When the reaction Ru(chd)(CO)3 → C9H7O3Ru* + H* (by C-H scission; Ru(chd)(CO)3 = tricarbonyl(1,3-cyclohexadiene)ruthenium) at a full inhibitor layer of butanal (bound by butanal → C4H7O* + ½ H2; 3.8 per nm²), less one molecule per cell, on clean Ru(0001) surface (1.57 nm² cell, gas at 10 Pa) is calculated with transition-state theory on optB88-vdW//r2SCAN+rVV10 (remark: not checked against measurements; an unconfirmed saddle; assumes that the H is carried off; the inhibitors move aside, over an unknown barrier; with estimated vibrations), the lg(r_net / s⁻¹) per site, competing pathways excluded, T = 150 °C is -3.2, the lg(r_net / s⁻¹) per site, competing pathways excluded, T = 250 °C is -3.3 and the lg(r_net / s⁻¹) per site, competing pathways excluded, T = 350 °C is -3.4.
We ran transition-state theory on rev-vdW-DF2//r2SCAN+rVV10 on the reaction N-H* + Si2Cl6 → N-Si(SiCl3)Cl2* + HCl on a-Si₃N₄ surface bearing 4.3 NH₂ groups and 4.3 NH groups per nm² (1.16 nm² cell, gas at 10 Pa) (remark: this method missed its lab check on sticking probabilities; includes a surface proton's move; its edge-sharing tetrahedra may be unusually reactive; one patch of a glass that a learned potential made; the adsorbed by-product has given its proton to another atom; the slab has a lower form) and found that its lg(r_net / s⁻¹) per site, competing pathways excluded, T = 150 °C is 2.7, its lg(r_net / s⁻¹) per site, competing pathways excluded, T = 250 °C is 1.7, its lg(r_net / s⁻¹) per site, competing pathways excluded, T = 350 °C is 1.0 and its lg(r_net / s⁻¹) per site, competing pathways excluded, T = 450 °C is 0.5.
We ran transition-state theory on ωB97M-V//r2SCAN+rVV10 on the reaction Hf(MeCp)2Me(OMe) → Hf(MeCp)2(OMe)* + Me* (Hf(MeCp)2Me(OMe) = methoxo(methyl)bis(methylcyclopentadienyl)hafnium) on Al₂O₃ (amorphous, bare surface) (1.11 nm² cell, gas at 10 Pa) (remark: r2SCAN+rVV10 missed its lab check on sticking probabilities; no saddle was found; one patch of a glass that a learned potential made; the adsorbed molecule has a nearly broken bond; the product can fall back, so it assumes a further step that takes 1 s) and found that its lg(r_net / s⁻¹) per site, competing pathways excluded, T = 150 °C is 4.1, its lg(r_net / s⁻¹) per site, competing pathways excluded, T = 250 °C is 4.1, its lg(r_net / s⁻¹) per site, competing pathways excluded, T = 350 °C is 4.0 and its lg(r_net / s⁻¹) per site, competing pathways excluded, T = 450 °C is 3.6.
When the reaction O-H* + MoO2Cl2 → O-MoO2Cl* + HCl at a full inhibitor layer of tris(dimethylamino)(methyl)silane (bound by SiMe(NMe2)3 + H* → SiC5H15N2* + C2H7N; 1.4 per nm²), less one molecule per cell, on amorphous SiO2 with 4.1 OH per nm² (1.45 nm² cell, gas at 10 Pa) is calculated with transition-state theory on optB88-vdW//r2SCAN+rVV10 (remark: not checked against measurements; one patch of a glass that a learned potential made; the slab has a lower form; with estimated vibrations), the lg(r_net / s⁻¹) per site, competing pathways excluded, T = 250 °C is 0.8, the lg(r_net / s⁻¹) per site, competing pathways excluded, T = 400 °C is 0.4 and the lg(r_net / s⁻¹) per site, competing pathways excluded, T = 550 °C is 0.2.
We ran transition-state theory on optB88-vdW//r2SCAN+rVV10 on the reaction TaCl5 → TaCl4* + Cl* at a full inhibitor layer of (dimethylamino)trimethylsilane (bound by SiMe3(NMe2) → SiC5H14N* + ½ H2; 2.0 per nm²) on clean W(110) surface (1.48 nm² cell, gas at 10 Pa) (remark: not checked against measurements; from a constrained structure, not a true saddle; the inhibitors move aside, over an unknown barrier; the top may be a constrained point on the way into the layer; with estimated vibrations) and found that its lg(r_net / s⁻¹) per site, competing pathways excluded, T = 250 °C is 3.4, its lg(r_net / s⁻¹) per site, competing pathways excluded, T = 400 °C is 2.5 and its lg(r_net / s⁻¹) per site, competing pathways excluded, T = 550 °C is 2.0.
We ran transition-state theory on optB88-vdW//r2SCAN+rVV10 on the reaction BuPO3H2 → O2P(OH)Bu* + H* (by O-H scission; BuPO3H2 = butylphosphonic acid) on clean Mo(110) surface (1.12 nm² cell, gas at 10 Pa) (remark: r2SCAN+rVV10 missed its lab check on sticking probabilities) and found that its lg(r_net / s⁻¹) per site, competing pathways excluded, T = 150 °C is 4.3, its lg(r_net / s⁻¹) per site, competing pathways excluded, T = 250 °C is 4.3, its lg(r_net / s⁻¹) per site, competing pathways excluded, T = 350 °C is 4.3 and its lg(r_net / s⁻¹) per site, competing pathways excluded, T = 450 °C is 4.2.